Simulation summary

Formula  Space group  Case  Functional  Remark  Result
rock-salt CdTe  Fm$\bar{3}$m, cubic  -  PBEsol  doubtful  density of states within about 0.4 eV of the Fermi energy 0.374 states/eV per atom
NbW$_{2}$C$_{2}$N  P3m1, trigonal  O incorporated on the N sublattice, 1 in every 4 substituted  LDA  -  density of states within about 0.4 eV of the Fermi energy 0.149 states/eV per atom
Hf$_{2}$ZrTa$_{3}$N$_{6}$  P3m1, trigonal  -  r2SCAN+D3(BJ)  -  density of states within about 0.4 eV of the Fermi energy 0.286 states/eV per atom
Au$_{2}$Mg  I4/mmm, tetragonal  Zn incorporated on the Mg sublattice, 20% Zn doping  WC  -  density of states within about 0.4 eV of the Fermi energy 0.291 states/eV per atom
Ge2Si2C  Cm  -  PBEsol  -  density of states within about 0.4 eV of the Fermi energy 0.160 states/eV per atom
HfTiN2  P4/mmm  neutral Hf vacancy, 32-atom cell  r2SCAN  -  density of states within about 0.4 eV of the Fermi energy 0.368 states/eV per atom
Nb$_{2}$Cr$_{2}$CN  P2$_{1}$/m, monoclinic  -  r2SCAN+rVV10  -  density of states within about 0.4 eV of the Fermi energy 0.426 states/eV per atom
TiNbAl$_{6}$  C2/m, monoclinic  neutral Ti antisite on the Al site (next to 8 Al, 3 Nb and 1 Ti), 24 atoms/cell  PBE  -  density of states within about 0.4 eV of the Fermi energy 0.359 states/eV per atom
MgRuSn$_{4}$  I4/mcm, tetragonal  neutral Ru-site vacancy, 24 atoms/cell  r2SCAN  doubtful  density of states within about 0.4 eV of the Fermi energy 0.319 states/eV per atom
ReMo$_{3}$S$_{8}$  No. 25  Cl$_{S}$ defect (site 4 of 4), 12.5% Cl substitution  optB88-vdW  doubtful: the average over energy may be far from the value at the Fermi level itself, and can even change the other way  density of states within about 0.4 eV of the Fermi energy 0.442 states/eV per atom
CrB-type NiB  -  neutral interstitial N, 24 atoms/cell  r2SCAN  -  density of states within about 0.4 eV of the Fermi energy 0.330 states/eV per atom
MoSi$_{2}$  Fmmm, orthorhombic  Mn incorporated on the Mo sublattice, +0.75% biaxial strain in the (110) plane, 1/9 doping  PBE  -  density of states within about 0.4 eV of the Fermi energy 0.191 states/eV per atom; spin polarisation of the electronic states near the Fermi level 18.48 %; total magnetization of the cell 0.664 μ_B; highest spin moment of any atom 0.668 μ_B
SnSiGe2  P3m1  -  SCAN  -  density of states within about 0.4 eV of the Fermi energy 0.057 states/eV per atom
TiTaMo$_{2}$  Fm$\bar{3}$m, cubic  Hf incorporated on the Ti sublattice, 1 in every 8 substituted  LDA  -  density of states within about 0.4 eV of the Fermi energy 1.071 states/eV per atom
CoNiSi$_{4}$  R$\bar{3}$m, rhombohedral  neutral Co-site vacancy, 24 atoms/cell  AM05  -  density of states within about 0.4 eV of the Fermi energy 0.245 states/eV per atom
Cu2S  I41/amd  Cl substituting for S, 1 in 8  LDA  -  density of states within about 0.4 eV of the Fermi energy 0.134 states/eV per atom
Ru2IrCuAl4  Pmmm  neutral Al vacancy (next to 4 Cu and 4 Ru), 32-atom cell  PBE  -  density of states within about 0.4 eV of the Fermi energy 0.276 states/eV per atom
Sn  P6$_{3}$/mmc, hexagonal  neutral single vacancy (site 1 of 2), 32 atoms/cell  PBEsol  -  density of states within about 0.4 eV of the Fermi energy 0.321 states/eV per atom
MgAlB$_{4}$  Immm, orthorhombic  -  r2SCAN  -  density of states within about 0.4 eV of the Fermi energy 0.128 states/eV per atom
HfZrN$_{2}$  I4$_{1}$/amd, tetragonal  neutral Zr antisite on the Hf site, 32 atoms/cell  PBE  -  density of states within about 0.4 eV of the Fermi energy 0.321 states/eV per atom
C54-TiSi$_{2}$  -  -  PBE  -  density of states within about 0.4 eV of the Fermi energy 0.357 states/eV per atom
CuAl$_{3}$  Pm$\bar{3}$m, cubic  -  LDA  -  density of states within about 0.4 eV of the Fermi energy 0.348 states/eV per atom
WMoB  P3m1, trigonal  neutral B-site vacancy, 27 atoms/cell  BLYP  -  density of states within about 0.4 eV of the Fermi energy 0.521 states/eV per atom
geversite (PtSb$_{2}$)  -  -  PBEsol  -  density of states within about 0.4 eV of the Fermi energy 0.174 states/eV per atom